{"compound": "Mn3Sb2", "space_group": "Ibam", "method": "r²SCAN", "density [g/cm³]": 6.33, "energy above competing phases [meV/atom]": 35, "cohesive energy [eV/atom]": 3.12, "states at Fermi level [per eV per atom]": 0.24}
{"compound": "Fe2WSi", "space_group": "Fm-3m", "method": "r²SCAN", "density [g/cm³]": 11.10, "cohesive energy [eV/atom]": 5.51, "states at Fermi level [per eV per atom]": 0.35}
{"compound": "Mn2MoSn", "space_group": "I4/mmm", "method": "r²SCAN", "density [g/cm³]": 8.50, "cohesive energy [eV/atom]": 3.77, "states at Fermi level [per eV per atom]": 0.355}
{"compound": "Ag2HgS2", "space_group": "C2/m", "expt.": "Ag2HgS2 (imiterite, P21/c): density = 7.846 g/cm³ (calculated from cell, X-ray)", "method": "r²SCAN+D4", "density [g/cm³]": 7.56, "energy above competing phases [meV/atom]": 17}
{"compound": "Li5Ni2H13", "space_group": "P4/mmm", "method": "r²SCAN", "density [g/cm³]": 1.70, "cohesive energy [eV/atom]": 2.54}
{"compound": "Ru2P", "space_group": "Pnma", "expt.": "density = 9.855 g/cm³ (x-ray)", "method": "r²SCAN", "density [g/cm³]": 9.82, "energy above competing phases [meV/atom]": 21, "cohesive energy [eV/atom]": 5.77, "states at Fermi level [per eV per atom]": 0.67}
{"compound": "D019 Mn3Ga", "space_group": "P63/mmc", "expt.": "Mn3Ga (tetragonal, I4/mmm): density = 7184 kg/m³ (300 K, from X-ray cell)", "method": "r²SCAN", "density [g/cm³]": 6.70, "cohesive energy [eV/atom]": 3.28, "states at Fermi level [per eV per atom]": 0.59}
{"compound": "BaGa2GeSe6", "space_group": "P1", "expt.": "BaGa2GeSe6 (trigonal, R3): density = 5.201 g/cm³ (X-ray density)", "method": "r²SCAN+rVV10", "density [g/cm³]": 5.15, "energy above competing phases [meV/atom]": -6, "cohesive energy [eV/atom]": 3.84}
{"compound": "As2Cl4", "space_group": "P-1", "method": "r²SCAN+D4", "density [g/cm³]": 2.73, "energy above competing phases [meV/atom]": 54}
{"compound": "InTaO4", "space_group": "C2/c", "method": "r²SCAN", "density [g/cm³]": 8.50, "energy above competing phases [meV/atom]": 83, "cohesive energy [eV/atom]": 6.17}
{"compound": "beta-TiCl3", "space_group": "P63/mcm", "expt.": "TiCl3 (hexagonal): density = 2.64 g/cm³ (298 K); TiCl3 (phase not stated): cohesive energy = 3.93 eV per atom (heats of formation)", "method": "r²SCAN+rVV10", "density [g/cm³]": 2.69, "energy above competing phases [meV/atom]": -71, "cohesive energy [eV/atom]": 4.19}
{"compound": "ordered K2OsTa0.5Nb0.5O6", "space_group": "I41/amd", "method": "HSE06+D3", "density [g/cm³]": 6.97}
{"compound": "CsRbBr2", "space_group": "R-3m", "method": "r²SCAN", "density [g/cm³]": 3.48, "energy above competing phases [meV/atom]": 6, "cohesive energy [eV/atom]": 3.02}
{"compound": "MnIrAl", "space_group": "P63/mmc", "method": "r²SCAN", "density [g/cm³]": 10.65, "energy above competing phases [meV/atom]": 87, "cohesive energy [eV/atom]": 5.28, "states at Fermi level [per eV per atom]": 0.42}
{"compound": "AlAs", "space_group": "Pbam", "expt.": "AlAs (cubic, F-43m): density = 3.76 g/cm³ (300 K); AlAs (zincblende, F-43m): cohesive energy = 774 kJ/mol (298 K, atomization enthalpy from thermochemical data)", "method": "r²SCAN+rVV10", "density [g/cm³]": 3.65, "energy above competing phases [meV/atom]": 46, "cohesive energy [eV/atom]": 3.96}
{"compound": "RbTe", "space_group": "P-62m", "method": "r²SCAN+rVV10", "density [g/cm³]": 3.79, "energy above competing phases [meV/atom]": 31, "cohesive energy [eV/atom]": 2.67}
{"compound": "K6MgSi8", "space_group": "R-3", "method": "r²SCAN", "density [g/cm³]": 1.67, "energy above competing phases [meV/atom]": 32, "cohesive energy [eV/atom]": 3.05}
{"compound": "La2FeGaN4", "space_group": "C2", "method": "r²SCAN+rVV10", "density [g/cm³]": 6.70, "energy above competing phases [meV/atom]": 203, "cohesive energy [eV/atom]": 5.37}
{"compound": "MoGeSi", "space_group": "I4mm", "method": "r²SCAN", "density [g/cm³]": 7.67, "energy above competing phases [meV/atom]": 51, "cohesive energy [eV/atom]": 4.98, "states at Fermi level [per eV per atom]": 0.07}
{"compound": "CoTe2O5", "space_group": "P-421m", "method": "r²SCAN+U", "density [g/cm³]": 4.61}
{"compound": "Na4CuO4", "space_group": "Cmcm", "method": "r²SCAN", "density [g/cm³]": 2.94, "cohesive energy [eV/atom]": 3.27}
{"compound": "NaCuSiS3", "space_group": "Cc", "method": "r²SCAN+rVV10", "density [g/cm³]": 2.96, "cohesive energy [eV/atom]": 4.04}
{"compound": "CsPaSe3", "space_group": "Pnma", "method": "r²SCAN+rVV10", "density [g/cm³]": 5.82, "energy above competing phases [meV/atom]": 45, "cohesive energy [eV/atom]": 4.74}
{"compound": "Ga(OH)F2", "space_group": "Ima2", "method": "r²SCAN+rVV10", "density [g/cm³]": 4.20, "cohesive energy [eV/atom]": 4.26}